transition-state theory with Eckart tunneling on PBE0-D3(BJ)//ωB97X-D3(BJ) run on gas-phase ligand exchange Ti(N(CH3)2)2Cl2 + SiH3N(CH3)2 → Ti(N(CH3)2)3Cl + SiH3Cl (remark: not checked against measurements) finished: log₁₀ of the rate coefficient in cm³ molecule⁻¹ s⁻¹ at 100 °C in the high-pressure limit = -25.2, log₁₀ of the rate coefficient in cm³ molecule⁻¹ s⁻¹ at 200 °C in the high-pressure limit = -23.5, log₁₀ of the rate coefficient in cm³ molecule⁻¹ s⁻¹ at 300 °C in the high-pressure limit = -22.3, log₁₀ of the rate coefficient in cm³ molecule⁻¹ s⁻¹ at 400 °C in the high-pressure limit = -21.5
transition-state theory with Eckart tunneling on PW6B95-D3(BJ)//ωB97X-D3(BJ) run on gas-phase ligand metathesis Sb(N(CH3)2)3 + BH3 → SbH(N(CH3)2)2 + BH2N(CH3)2 (remark: not checked against measurements; in ωB97M-V at 300 °C it's limited by collisions, so only an upper bound; overstated, as the saddle lies below the reactants) finished: log₁₀ of the rate coefficient in cm³ molecule⁻¹ s⁻¹ at 100 °C in the high-pressure limit = -9.2, log₁₀ of the rate coefficient in cm³ molecule⁻¹ s⁻¹ at 200 °C in the high-pressure limit = -9.2, log₁₀ of the rate coefficient in cm³ molecule⁻¹ s⁻¹ at 300 °C in the high-pressure limit = -9.1, log₁₀ of the rate coefficient in cm³ molecule⁻¹ s⁻¹ at 400 °C in the high-pressure limit = -9.1
transition-state theory with Eckart tunneling on PW6B95-D3(BJ)//ωB97X-D3(BJ) run on the gas-phase abstraction RuCl4 + CH3 → RuCl3 + CH3Cl (remark: not checked against measurements; a ground state's spin is unsure; needs a change of spin, so may be far slower; another path, which needs no crossing of spins, may set the rate; overstated, as the saddle lies below the reactants) finished: log10 of the second-order rate constant (cm^3 molecule^-1 s^-1) for the S = 3/2 pathway at 100 °C in the infinite-pressure limit = -9.2, log10 of the second-order rate constant (cm^3 molecule^-1 s^-1) for the S = 3/2 pathway at 200 °C in the infinite-pressure limit = -9.2, log10 of the second-order rate constant (cm^3 molecule^-1 s^-1) for the S = 3/2 pathway at 300 °C in the infinite-pressure limit = -9.4, log10 of the second-order rate constant (cm^3 molecule^-1 s^-1) for the S = 3/2 pathway at 400 °C in the infinite-pressure limit = -9.6
transition-state theory with Eckart tunneling on CCSD(T)//ωB97X-D3(BJ) run on homogeneous gas-phase protolytic reaction between MoO2(OH)Br and H2O producing MoO2(OH)2 and HBr (remark: the same calculation in ωB97M-V missed its lab check on rates; its basis overbinds saddles with such heavy atoms, so the barrier is probably too low) finished: log₁₀ of the rate coefficient in cm³ molecule⁻¹ s⁻¹ at 100 °C in the high-pressure limit = -20.9, log₁₀ of the rate coefficient in cm³ molecule⁻¹ s⁻¹ at 200 °C in the high-pressure limit = -19.4, log₁₀ of the rate coefficient in cm³ molecule⁻¹ s⁻¹ at 300 °C in the high-pressure limit = -18.3, log₁₀ of the rate coefficient in cm³ molecule⁻¹ s⁻¹ at 400 °C in the high-pressure limit = -17.6
transition-state theory with Eckart tunneling on PW6B95-D3(BJ)//ωB97X-D3(BJ) run on vapor-phase ligand metathesis of WOF4 with Ga(CH3)3 giving WO(CH3)F3 and Ga(CH3)2F (remark: not checked against measurements; a lower saddle may exist) finished: log₁₀ of the rate coefficient in cm³ molecule⁻¹ s⁻¹ at 100 °C in the high-pressure limit = -16.4, log₁₀ of the rate coefficient in cm³ molecule⁻¹ s⁻¹ at 200 °C in the high-pressure limit = -16.1, log₁₀ of the rate coefficient in cm³ molecule⁻¹ s⁻¹ at 300 °C in the high-pressure limit = -15.8, log₁₀ of the rate coefficient in cm³ molecule⁻¹ s⁻¹ at 400 °C in the high-pressure limit = -15.6
transition-state theory with Eckart tunneling on r2SCAN-D4//ωB97X-D3(BJ) run on gas-phase reaction HfCp2Cl2 + Si(NH2)4 → Hf(NH2)Cp2Cl + SiCl(NH2)3, second reactant: a molecular model of an amino group; surface modeled: silicon nitride (remark: not checked against measurements; part of the path wasn't followed, so the barrier may be higher) finished: log₁₀ of the rate coefficient in cm³ molecule⁻¹ s⁻¹ at 100 °C in the high-pressure limit = -28.2, log₁₀ of the rate coefficient in cm³ molecule⁻¹ s⁻¹ at 200 °C in the high-pressure limit = -25.5, log₁₀ of the rate coefficient in cm³ molecule⁻¹ s⁻¹ at 300 °C in the high-pressure limit = -23.7, log₁₀ of the rate coefficient in cm³ molecule⁻¹ s⁻¹ at 400 °C in the high-pressure limit = -22.5
transition-state theory with Eckart tunneling on r2SCAN-D4//ωB97X-D3(BJ) run on vapor-phase silylation Co(acac)2 + SiH2Cl2 → Co(SiHCl2)(acac) + Hacac, Hacac: acetylacetone (enol), acac: acetylacetonate (remark: not checked against measurements) finished: log₁₀ of the rate coefficient in cm³ molecule⁻¹ s⁻¹ at 100 °C in the high-pressure limit = -31.0, log₁₀ of the rate coefficient in cm³ molecule⁻¹ s⁻¹ at 200 °C in the high-pressure limit = -27.5, log₁₀ of the rate coefficient in cm³ molecule⁻¹ s⁻¹ at 300 °C in the high-pressure limit = -25.3, log₁₀ of the rate coefficient in cm³ molecule⁻¹ s⁻¹ at 400 °C in the high-pressure limit = -23.7
transition-state theory with Eckart tunneling on r2SCAN-D4//ωB97X-D3(BJ) run on vapor-phase ligand metathesis of MoH(O)2I with SiH4 giving MoH2(O)2 and SiH3I (remark: not checked against measurements) finished: log₁₀ of the rate coefficient in cm³ molecule⁻¹ s⁻¹ at 100 °C in the high-pressure limit = -24.9, log₁₀ of the rate coefficient in cm³ molecule⁻¹ s⁻¹ at 200 °C in the high-pressure limit = -22.4, log₁₀ of the rate coefficient in cm³ molecule⁻¹ s⁻¹ at 300 °C in the high-pressure limit = -20.8, log₁₀ of the rate coefficient in cm³ molecule⁻¹ s⁻¹ at 400 °C in the high-pressure limit = -19.6
transition-state theory with Eckart tunneling on r2SCAN-D4//ωB97X-D3(BJ) run on the gas-phase abstraction Si(CH3)4 + CF3 → Si(CH2)(CH3)3 + CHF3 finished: log₁₀ of the rate coefficient in cm³ molecule⁻¹ s⁻¹ at 100 °C in the high-pressure limit = -15.3, log₁₀ of the rate coefficient in cm³ molecule⁻¹ s⁻¹ at 200 °C in the high-pressure limit = -15.0, log₁₀ of the rate coefficient in cm³ molecule⁻¹ s⁻¹ at 300 °C in the high-pressure limit = -14.7, log₁₀ of the rate coefficient in cm³ molecule⁻¹ s⁻¹ at 400 °C in the high-pressure limit = -14.4
transition-state theory with Eckart tunneling on r2SCAN-D4//ωB97X-D3(BJ) run on gas-phase abstraction Ti(N(CH3)2)2Cl2 + CH3 → Ti(N(CH3)2)2Cl + CH3Cl (remark: not checked against measurements) finished: log₁₀ of the rate coefficient in cm³ molecule⁻¹ s⁻¹ at 100 °C in the high-pressure limit = -25.9, log₁₀ of the rate coefficient in cm³ molecule⁻¹ s⁻¹ at 200 °C in the high-pressure limit = -22.3, log₁₀ of the rate coefficient in cm³ molecule⁻¹ s⁻¹ at 300 °C in the high-pressure limit = -20.1, log₁₀ of the rate coefficient in cm³ molecule⁻¹ s⁻¹ at 400 °C in the high-pressure limit = -18.9
transition-state theory with Eckart tunneling on r2SCAN-D4//ωB97X-D3(BJ) run on gas-phase oxidative addition Pt(CH3)2(cod) + H2S → PtH(CH3)2(cod)(SH), cod: 1,5-cyclooctadiene (remark: the same calculation in ωB97M-V missed its lab check on rates; part of the path wasn't followed, so the barrier may be higher; may be far slower at low pressure) finished: log₁₀ of the rate coefficient in cm³ molecule⁻¹ s⁻¹ at 100 °C in the high-pressure limit = -25.7, log₁₀ of the rate coefficient in cm³ molecule⁻¹ s⁻¹ at 200 °C in the high-pressure limit = -23.2, log₁₀ of the rate coefficient in cm³ molecule⁻¹ s⁻¹ at 300 °C in the high-pressure limit = -21.5, log₁₀ of the rate coefficient in cm³ molecule⁻¹ s⁻¹ at 400 °C in the high-pressure limit = -20.3
transition-state theory with Eckart tunneling on ωB97M-V//ωB97X-D3(BJ) run on gas-phase abstraction Cu(Me-amd) + O → Cu(CH3NC(CH3)NCH2) + OH, Me-amd: N,N'-dimethylacetamidinate (remark: not checked against measurements; in ωB97M-V at 300 °C it's limited by collisions, so only an upper bound; overstated, as the saddle lies below the reactants; the pair may be trapped as a complex) finished: log₁₀ of the rate coefficient in cm³ molecule⁻¹ s⁻¹ at 100 °C in the high-pressure limit = -9.2, log₁₀ of the rate coefficient in cm³ molecule⁻¹ s⁻¹ at 200 °C in the high-pressure limit = -9.2, log₁₀ of the rate coefficient in cm³ molecule⁻¹ s⁻¹ at 300 °C in the high-pressure limit = -9.1, log₁₀ of the rate coefficient in cm³ molecule⁻¹ s⁻¹ at 400 °C in the high-pressure limit = -9.1